Formula, System, Theory, Shortest bond from adsorbate Ga to surface O [Å], "Minimum H-bond length, surface O-H···Cl (H···acceptor distance) [Å]", Maximum adsorption-induced Ga–Cl bond length change [Å]
GaMe2Cl adsorbed on α-cristobalite SiO2(101) with 4.9 single silanols per nm², "coverage 0.61 per nm², intact", r2SCAN+rVV10, 2.13, 2.21, 0.110